[Vashishta (force field)] alpha-quartz SiO2 (space group P3121, No. 152), (0001) plane strained biaxially by -0.5%: ΔE vs. the undeformed cell = 0.151 meV/atom, avg. in-plane stress (+ = tension) = -0.389 GPa